compound, case, theory, remark, oxygen-17 quadrupolar coupling C_Q [MHz]
amorphous InGaZnO4, "O atom (bonded to 1 In, 1 Ga and 1 Zn; 3.69 Å from the defect) at interstitial H (charge +1; as a hydroxyl; nearest metals Zn at 2.2 Å, Ga at 2.3 Å, In at 2.4 Å, In at 2.6 Å and Zn at 2.7 Å)", LAK on r2SCAN geometries, such values missed their lab check; a learned potential made the glass, 5.63